First-principles data

Task: estimate the transition-state theory on rev-vdW-DF2//r2SCAN+rVV10 result for dicarbonyl(cyclopentadienyl)(ethyl)ruthenium adsorbed on a full inhibitor layer of (dimethylamino)trimethylsilane (bound by SiMe3(NMe2) + H* → SiC3H9* + C2H7N; 2.8 per nm²) on amorphous SiO2 with 4.1 OH per nm² (1.45 nm² cell, gas at 10 Pa) (remark: not checked against measurements; one patch of a glass that a learned potential made; the slab has a lower form; with estimated vibrations).
Answer: log10 of the equilibrium fractional coverage by the intact molecule, ignoring reactions (250 °C) -10.2